DFT results

We ran rev-vdW-DF2 on the reaction Ru(dmbd)(CO)3* → Ru(CH3C(CH)C(CH2)CH3)(CO)3* + H* on Ru(0001) precovered with 7.5 NH per nm² (1.59 nm² cell, dmbd: 2,3-dimethylbutadiene) (remark: this method missed its lab check on clean surfaces' barriers) and found that its activation energy from the adsorbed reactant is 1.07 eV and its transition-state energy relative to the gas-phase reactant is -1.88 eV.